DFT results

With DFT-PBEsol, we obtain for a (001) slab of MgIn8 intermetallic (#139) (t_film = 4.9 Å) a surface energy γ of 0.5 J/m^2.
Calculations on the (10-10) surface of Sc3Rh4Zn (R-3m) (3.8 Å film) with DFT-r2SCAN yield a surface energy γ of 2.0 J/m^2.
With DFT-r2SCAN, we obtain for a (010) slab of iron titanium silicide (FeTi2Si2) (#12) (t_film = 3.7 Å) (remark: doubtful: the cells may be in different spin or electronic states, so their differences needn't come from the stated change) a surface energy γ of 2.5 J/m^2.
Calculations on the (100) surface of InAl8 (I4/mmm) (17.6 Å film) with DFT-PBEsol yield a surface energy γ of 1.0 J/m^2.
Calculations on the (010) surface of NiAuSn4 (P21/c) (12.7 Å film) with DFT (LDA) (remark: doubtful: it includes the strain energy of another functional's geometry) yield a surface energy γ of 0.7 J/m^2.
Calculations on a (11-20) slab of sodium strontium oxide (Na2SrO2) (#164) (t_film = 9.4 Å) with MACE-MPA-0+D3(BJ) (machine-learned potential) yield a surface energy γ of 1.1 J/m^2.
Calculations on a (110) slab of LaOS (#64) (t_film = 10.7 Å) with DFT-r2SCAN yield a surface energy γ of 1.0 J/m^2.
Calculations on the (010) surface of In2GaP2As (Cm) (10.2 Å film) with DFT-PBEsol yield a surface energy γ of 0.7 J/m^2.